{"compound": "HfTa2Mo2WC6", "space_group": "Pm", "method": "DFT (PBEsol)", "ΔEf [eV atom⁻¹]": -0.36}